formula, space group, case, functional, remark, result
"hydroxylated wurtzite ZnO(0001), with 5.6 bridging OH per nm²", -, "surface Zn atom (bonded to 3 O, and to Br of the adsorbate; 1.4 Å below the adsorbate-free surface's top heavy atom; one of 2 alike) beside reacted HBr (split into Br (on Zn) and H (on O)), coverage 0.92 per nm²", r²SCAN on r²SCAN+rVV10 geometries, the slab has an unscreened polarization field; other products may be lower, "ground-state partial charge on Zn from Bader analysis 1.22 e; net Bader charge of the core-ionized zinc atom, core-hole charge included 1.77 e; highest minus lowest initial-state Zn 2p3/2 core-level shift (CLS) among like atoms 0.17 eV"
IGZO, "P2/m, no. 10", "Li(Zn)-Va(O), Ga and Zn ordered in rows, charge +1, on the O site with 1 Zn at 1.98 Å and 3 In at 2.15 to 2.17 Å", r2SCAN meta-GGA, -, Bader charge of one Zn atom 3.9 Å from the defect center 1.33 e; Bader charge of one Ga atom 4.1 Å from the defect center 1.89 e; Bader charge of one O atom 4.3 Å from the defect center -1.30 e; Bader charge of one O atom 4.5 Å from the defect center -1.30 e
bare Ru(0001), -, "Zn atom (in CH3Zn; bonded to C, and to 3 Ru of the surface) of reacted ZnMe2 (split into CH3Zn (on Ru) and CH3 (on Ru)), coverage 0.99 per nm²", r²SCAN on r²SCAN+rVV10 geometries, other products may be lower, "ground-state partial charge on Zn from Bader analysis 0.50 e; net Bader charge of the core-ionized zinc atom, core-hole charge included 0.77 e; Bader electron gain ΔN of the adsorbate in response to core ionization (overestimates the transferred charge) 0.77"
Zn dissolved interstitially in amorphous silicon nitride SiN:H with 20% H, -, "charge +1, mean over cells' lowest sites", r2SCAN meta-GGA, the glass is a bond-switching model; the guest binds to a flaw of the glass in some cells, net Bader charge of Zn 0.79 e; net magnetic moment (spin) 1 μB
copper dialuminide, "I4/mcm, no. 140", Zn(Cu) defect, r2SCAN meta-GGA, -, Zn Bader charge -1.50 e; μ(Zn) 0.0 μB; relaxation volume 4.2 Å3; shortest Zn-Cu interatomic distance 2.38 Å; shortest Zn-Al interatomic distance 2.62 Å
Zn_i in amorphous TiO2, -, "charge +2, mean over cells", r2SCAN meta-GGA, a learned potential made the glass, Q_Bader(Zn) at the saddle point of the migration path 1.30 e; net spin moment at the transition state of migration 0 μB; first-neighbor distance of Zn at the saddle point for migration 1.80 Å; E_strain of the glass (transition state of migration) 2.32 eV
clean β-Si3N4(0001) surface, -, "Zn atom (in C2H5Zn; bonded to C, and to 3 N and Si of the surface) of reacted ZnEt2 (split into C2H5Zn (on N and Si) and C2H5 (on Si)), coverage 0.67 per nm²", r²SCAN on r²SCAN+rVV10 geometries, "the surface is metastable, as it has a lower form; other products may be lower", ground-state partial charge on Zn from Bader analysis 1.16 e
an extra Zn atom in densified amorphous SiO2, -, "charge +2, mean over cells' lowest sites", r2SCAN meta-GGA, the glass is a bond-switching model, net Bader charge of Zn 1.42 e; net magnetic moment (spin) 0 μB
an extra Zn atom in amorphous SiO2 of low density, -, "charge 0, mean over cells' lowest sites", r2SCAN meta-GGA, the glass is a bond-switching model, net Bader charge of Zn 0.07 e; net magnetic moment (spin) 0 μB
nickel monosilicide, "Pnma, no. 62", "zinc interstitial migration, axes b < a < c", r2SCAN meta-GGA, -, zinc Bader net charge in the minimum-energy state 0.29 e; local magnetic moment on Zn in the most stable configuration 0.0 μB; ground-state relaxation volume 18.9 Å3; minimum Zn-Si distance in the ground state 2.40 Å; minimum Zn-Ni distance in the ground state 2.42 Å
one Zn adatom on freestanding monolayer h-BN with a ring vacancy of six atoms whose 6 edge atoms each bear one H, -, where it lands, r²SCAN+rVV10, -, net Bader charge of Zn 0.04 e; local magnetic moment on the Zn atom from Hirshfeld partitioning 0.00 μB; net magnetic moment (spin) 0 μB; nearest-neighbor Zn–H distance 3.18 Å; nearest-neighbor Zn–B distance 3.82 Å
copper, "Fm-3m, no. 225", substitutional Zn on the Cu site at the (111) extrinsic stacking fault, r2SCAN meta-GGA, -, "QTAIM charge of Zn in the site adjacent to the fault plane 0.24 e; dNN(Zn), site closest to fault plane 2.544 Å; Bader charge of Zn far from the fault 0.24 e; nearest-neighbor distance of Zn far from the fault 2.543 Å; relaxation volume at a bulk-like site far from the fault plane 1.9 Å3"
platinum, "Fm-3m, no. 225", "Zn solute atom at an Pt lattice site, coherent TB on (111),", r2SCAN meta-GGA, -, "QTAIM charge of Zn in the site adjacent to the fault plane 0.80 e; dNN(Zn), site closest to fault plane 2.756 Å; Bader charge of Zn far from the fault 0.81 e; nearest-neighbor distance of Zn far from the fault 2.745 Å; relaxation volume at a bulk-like site far from the fault plane -2.0 Å3"
an extra Zn atom in amorphous W2N, -, "relaxed from the largest voids, mean over sites", r2SCAN meta-GGA, a learned potential made the glass, "QB(Zn), relaxed site 0.19 e; Bader atomic volume of Zn in the relaxed resting position 12.5 Å3; on-site magnetic moment of zinc in its relaxed configuration 0.0 μB; shortest Zn–X distance (X = any atom), relaxed geometry 2.08 Å"
added Zn atom in a-SiCN:H (H content 21 at.%), -, "charge 0, mean over cells", r2SCAN meta-GGA, the glass is a bond-switching model; an electronic state is unsure, Q_Bader(Zn) at the saddle point of the migration path 0.50 e; net spin moment at the transition state of migration 0 μB; first-neighbor distance of Zn at the saddle point for migration 2.00 Å; E_strain of the glass (transition state of migration) 2.42 eV
an extra Zn atom in amorphous CaMgSi2O6, -, "charge +2, mean over cells", r2SCAN meta-GGA, a learned potential made the glass, Q_Bader(Zn) at the saddle point of the migration path 1.28 e; net spin moment at the transition state of migration 0 μB; first-neighbor distance of Zn at the saddle point for migration 1.85 Å; E_strain of the glass (transition state of migration) 3.50 eV
one zinc atom on free-standing monolayer 1H-MoSe2 with a vacancy of one molybdenum and all its six selenium neighbours, -, where it lands, r²SCAN+rVV10, -, net Bader charge of Zn 0.03 e; local magnetic moment on the Zn atom from Hirshfeld partitioning 0.02 μB; net magnetic moment (spin) 2 μB; nearest-neighbor Zn–Mo distance 2.99 Å
an extra Zn atom in organosilicate glass (SiCOH) with CH2 as a quarter of its bridges, -, "charge 0, mean over cells' lowest sites", r2SCAN meta-GGA, the glass is a bond-switching model, net Bader charge of Zn 0.86 e; net magnetic moment (spin) 0 μB
bare GaAs(110), -, "Zn atom (in C2H5Zn; bonded to C, and to As of the surface) of reacted ZnEt2 (split into C2H5Zn (on As) and C2H5 (on Ga)), coverage 0.74 per nm²", r²SCAN on r²SCAN+rVV10 geometries, other products may be lower, "ground-state partial charge on Zn from Bader analysis 0.64 e; net Bader charge of the core-ionized zinc atom, core-hole charge included 1.02 e; Bader electron gain ΔN of the adsorbate in response to core ionization (overestimates the transferred charge) 0.45"
extra Zn atom in organosilicate glass (SiCOH) with one methyl group to three Si, -, "charge +2, mean over cells' lowest sites", r2SCAN meta-GGA, the glass is a bond-switching model, net Bader charge of Zn 1.41 e; net magnetic moment (spin) 0 μB
Zn_i in amorphous Si3N4, -, "charge 0, mean over cells' lowest sites", r2SCAN meta-GGA, a learned potential made the glass; the guest binds to a flaw of the glass in some cells, net Bader charge of Zn 0.90 e; net magnetic moment (spin) 0 μB
InAs, F-43m, "Zn on In's site at the antiphase boundary on (110), after sliding sideways from the ideal structure, charge -1", r2SCAN meta-GGA, -, "QTAIM charge of Zn in the site adjacent to the fault plane 0.42 e; dNN(Zn), site closest to fault plane 2.471 Å; Bader charge of Zn far from the fault 0.61 e; nearest-neighbor distance of Zn far from the fault 2.486 Å"
added Zn atom in a-SiCN:H (H content 39 at.%), -, "charge +1, mean over cells' lowest sites", r2SCAN meta-GGA, the glass is a bond-switching model, net Bader charge of Zn 0.57 e; net magnetic moment (spin) 1 μB
titanium nitride, "Fm-3m, no. 225", zinc interstitial migration, r2SCAN meta-GGA, -, Bader charge on Zn at the saddle point 0.76 e; μ(Zn) at the transition state 0.0 μB; relaxation volume at the saddle point 20.5 Å3; shortest Zn–N separation in the transition-state geometry 1.77 Å; shortest Zn–Ti separation in the transition-state geometry 2.14 Å